First-principles data

| compound | system | functional | remark | Ir 4f7/2 binding energy (referenced to the Fermi level, calibrated to one measured line) [eV] | Ir 4f7/2 CLS relative to the substrate component [eV] | initial-state contribution to the substrate-referenced iridium 4f7/2 binding-energy shift [eV] | Ir 4f7/2 core-level shift from the substrate line (final-state part only) [eV] |
|---|---|---|---|---|---|---|---|
| Ir(111)-(2×2) with 0.25 ML of O in fcc sites | surface Ir atom (bonded to 9 Ir, and to N of the adsorbate; 1.1 Å below the adsorbate-free surface's top heavy atom) beside reacted N2O (split into N2 (on Ir) and O (on Ir)), surface concentration Γ = 0.98 nm⁻² | r2SCAN ΔSCF on r2SCAN+rVV10 geometries | other products may be lower | 60.71 | -0.10 | -0.28 | 0.18 |